Computed values

compound; case; method; remark; energy difference between the two domains (absolute value) [eV]
substitutional La on the Zr site with a paired O vacancy at the 180° domain boundary on the (100) plane in polar Pca2₁ ZrO2; reversed-tetragonal wall with registered polar layers, Q = +1, defect parts at (0, 0, 0) and (-0.25, -0.25, 0.25) in the non-polar parent's cell, O on a 3-fold site, one defect per 51 Å² of domain wall; r2SCAN+rVV10; "not checked against measurements; uncorrected for its images' field, which can attract the wall"; 0.004